{"formula": "Nb2C", "sg": "P-3m1", "case": "(10-10) surface, 13.5 Å film", "xc": "GGA-PBEsol", "vacuum work function [eV]": 3.34}
{"formula": "monoclinic Hf1 Pt2 Se6", "sg": "C2/m", "case": "ultrathin sheet, 2 layers", "xc": "MACE-MPA-0+D3(BJ) (machine-learned potential)", "cleavage energy E_cl [J/m2]": 0.60}
{"formula": "zirconium dioxide", "case": "(001)-cut slab, about 8 Å thick", "xc": "HSE06@PBE", "E_vac − E_VBM [eV]": 6.39}
{"formula": "monoclinic O8 Si1 Sn2 Ti1", "sg": "C2/m", "xc": "GGA-PBEsol", "harmonic average of the effective mass of holes over crystal directions [mₑ]": 1.622}
{"formula": "epsilon-Cu3Sn", "sg": "Pmmn", "xc": "GGA-PBE", "electronic DOS in a window of about ±0.2 eV centered on the Fermi energy [states/eV per atom]": 0.261}
{"formula": "scheelite-type NaO4I", "sg": "I41/a", "xc": "r²SCAN", "lattice parameter a [angstrom]": 5.302, "lattice parameter c [angstrom]": 11.76, "theoretical density [g/cm3]": 4.296, "average nearest-neighbor distance [angstrom]": 1.899, "separation of the closest pair of atoms [angstrom]": 1.779, "experiment": "a = 5.337, c = 11.947 Å (scheelite type, single crystal, X-ray diffraction), density 4.17 g/cm³"}
{"formula": "EuPbS2", "sg": "R-3m", "xc": "MACE-MPA-0 (machine-learned potential)", "bulk modulus B_0 [GPa]": 52}
{"formula": "tetragonal Co1 Cu2", "sg": "I4/mmm", "xc": "GGA-PBEsol", "lattice parameter a [angstrom]": 2.449, "lattice parameter c [angstrom]": 11.00, "theoretical density [g/cm3]": 9.364, "average nearest-neighbor distance [angstrom]": 2.449, "separation of the closest pair of atoms [angstrom]": 2.449}
{"formula": "rock-salt tantalum monocarbide", "sg": "Fm-3m", "case": "(110) face, 12.6 Å film", "xc": "r²SCAN+rVV10", "remark": "doubtful: it includes the strain energy of another functional's geometry", "surface energy γ [J/m2]": 3.74, "experiment": "TaC (phase not stated): mean surface energy 1.29 J/m² (1373 K)"}
{"formula": "SnSi7", "sg": "Cmm2", "case": "(010) surface, 14.3 Å film, hydrogen-capped", "xc": "PET-MAD-S 1.6 (machine-learned potential)", "E_surf with the bulk solid and H2 molecules as reference states [J/m2]": 0.455}
{"formula": "In2GaAlSb4", "sg": "R3m", "case": "(11-20) surface, 4.6 Å film", "xc": "GGA-PBE", "E_vac − E_VBM [eV]": 4.90}
{"formula": "orthorhombic Pd1 Pt1 Si2 Ti2", "sg": "Pmn21", "case": "Al at the Si position (Al_{Si}) (next to 1 Pd, 3 Pt and 5 Ti), 1 in 8", "xc": "GGA-PBE", "lattice parameter a [angstrom]": 3.816, "lattice parameter b [angstrom]": 6.364, "lattice parameter c [angstrom]": 7.447, "average bond length at the dopant site (9 nearest neighbors) [angstrom]": 2.634, "change in average atomic volume [%]": 0.801}
{"formula": "ThAl2Pt", "sg": "Cmcm", "xc": "r²SCAN", "mean atomic volume [Å3/atom]": 20.2}
{"formula": "monoclinic Al1 Ga5 N6", "sg": "Cm", "xc": "GGA-PBEsol", "conduction-band effective mass [mₑ]": 0.20}
{"formula": "tetragonal Al2 Co1 Cu1", "sg": "P4/mmm", "case": "Cd at the Al position (Cd_{Al}), 1 in 16", "xc": "optB88-vdW", "electronic DOS in a window of about ±0.4 eV centered on the Fermi energy [states/eV per atom]": 0.453, "total spin magnetic moment of the cell [μ_B]": 0.019, "largest on-site spin moment [μ_B]": 0.003}
{"formula": "aluminum", "case": "(001)-cut slab, about 10 Å thick, with Ni for the outermost Al", "xc": "PBEsol+SOC", "vacuum work function [eV]": 4.54}
{"formula": "fcc La", "sg": "Fm-3m", "xc": "PET-OMat-S (machine-learned potential)", "bulk modulus B_0 [GPa]": 21, "experiment": "bulk modulus 24.8 GPa (fcc)"}
{"formula": "CaZnMn4Se8", "sg": "F-43m", "xc": "MACE-MPA-0 (machine-learned potential)", "remark": "not the ground state", "Debye temperature from elastic constants [K]": 168.9}
{"formula": "hexagonal Ba1 Pt1 Sb1", "sg": "P-6m2", "xc": "GGA-PBE", "remark": "doubtful", "⟨v_F⟩ [10⁵ m/s]": 4.507}
{"formula": "HfZr3O8", "sg": "Amm2", "case": "N substituting for O (site 1 of 6), 6.25% N", "xc": "vdW-DF-C09", "total spin magnetic moment of the cell [μ_B]": 1, "largest on-site spin moment [μ_B]": 0.608}
{"formula": "monoclinic Al2 As1 In3 P4", "sg": "Cm", "xc": "SevenNet-0 (machine-learned potential)", "bulk modulus B_0 [GPa]": 64}
{"formula": "monoclinic STO", "sg": "Pm", "case": "Bi at the Ti position (Bi_{Ti}), 1 in 6", "xc": "GGA-PBE", "substitution energy E_sub [eV]": 8.36}
{"formula": "monoclinic Hf3 Se8 Zr1", "sg": "C2/m", "case": "neutral Hf vacancy (V_{Hf}) (site 2 of 2), 24-atom cell", "xc": "HSEsol", "remark": "doubtful: the step to a band edge, which was taken from another method's bands, may not hold here", "theoretical electronic gap between occupied and empty levels [eV]": 0.000}
{"formula": "rhombohedral Ge1 Si7", "sg": "R3m", "case": "neutral Si vacancy (V_{Si}) (site 4 of 7), 32-atom cell, Ge-rich", "xc": "GGA-PBEsol", "remark": "doubtful: it includes the strain energy of another functional's geometry", "defect formation enthalpy ΔH_f [eV]": 3.01}
{"formula": "orthorhombic hafnium digermanide", "sg": "Cmcm", "case": "(001) face, 5.6 Å film", "xc": "GGA-PBEsol", "surface energy γ [J/m2]": 1.52}
{"formula": "tetragonal Mo1 O6 W1", "sg": "P4mm", "case": "neutral W-on-Mo antisite (W_{Mo}), 32-atom cell, from the pure elements", "xc": "PW91", "defect formation enthalpy ΔH_f [eV]": -0.96}
{"formula": "cubic Cs1 Rb3", "sg": "Fm-3m", "case": "Ba at the Cs position (Ba_{Cs}), 1 in 8", "xc": "vdW-DF2", "electronic DOS in a window of about ±0.4 eV centered on the Fermi energy [states/eV per atom]": 0.796}
{"formula": "tetragonal Ge1 Si1", "sg": "I-4m2", "case": "S at the Ge position (S_{Ge}) (next to 2 Ge and 2 Si), under -0.8% of biaxial strain in the (001) plane, 1 in 15", "xc": "GGA-PBEsol", "substitution energy E_sub [eV]": 1.06}
{"formula": "chalcopyrite magnesium germanium arsenide", "xc": "r²SCAN", "E_f [eV/atom]": -0.37}
{"formula": "trigonal As1 Ga3 Sb2", "sg": "P3m1", "case": "Zn at the Ga position (Zn_{Ga}) (next to 3 As and 1 Sb), 1 in 12", "xc": "LDA", "electronic DOS in a window of about ±0.4 eV centered on the Fermi energy [states/eV per atom]": 0.135}
{"formula": "tetragonal Cr1 F6 Li2", "sg": "P42/mnm", "xc": "WC", "largest on-site spin moment [μ_B]": 1.846}
{"formula": "rhombohedral C1 Hf1 N1 Zr1", "sg": "R3m", "case": "O at the C position (O_{C}), 1 in 7", "xc": "GGA-PBE", "remark": "doubtful", "substitution energy E_sub [eV]": -3.17}